* ordered Hf$_{0.5}$Zr$_{0.5}$O$_2$ (P2$_1$, monoclinic), K$_\text{Hf}$, ordered alloy: HSE06 (remark: this charge state isn't settled) nearest-neighbour distance d$_{NN}$ of K (neighbour: O), charge +3 2.41 Å, K displacement from the ideal lattice site, charge state +3 0.63 Å
* MgAl2O4 spinel (Fd-3m), interstitial K: HSE06 nearest-neighbour distance d$_{NN}$ of K (neighbour: O), charge +1 2.09 Å
* lead zirconate titanate 50/50 (Pb$_2$ZrTiO$_6$) (R3m, rhombohedral), K$_\text{i}$: DD-RSH-CAM (remark: this charge state isn't settled) nearest-neighbour distance d$_{NN}$ of K (neighbour: O), charge +1 2.37 Å, nearest-neighbour distance d$_{NN}$ of K (neighbour: O), charge 0 2.39 Å, nearest-neighbour distance d$_{NN}$ of K (neighbour: O), charge -3 2.52 Å
* B-Nb2O5 (C2/c), K on Nb's site: DD-RSH-CAM nearest-neighbour distance d$_{NN}$ of K (neighbour: O), charge +4 2.41 Å, K displacement from the ideal lattice site, charge state +4 0.65 Å, nearest-neighbour distance d$_{NN}$ of K (neighbour: O), charge -1 2.40 Å, K displacement from the ideal lattice site, charge state -1 0.58 Å, nearest-neighbour distance d$_{NN}$ of K (neighbour: O), charge -2 2.41 Å, K displacement from the ideal lattice site, charge state -2 0.53 Å